DFT results

formula  symmetry  system  method  remark  result
NiPd2Si4  C2/m, no. 12  -  MACE-MPA-0 (machine-learned potential)  -  formation energy -0.33 eV per atom
ordered Mg0.5Hg0.5S  Cm, no. 8  Cu on the Mg site (site 2 of 2), 1 in every 8 substituted  LDA  doubtful: the moment doesn't fit the electron count, so bands are partly filled on this k-mesh  net spin moment of the cell 0.850 μB; largest spin moment on one atom 0.255 μB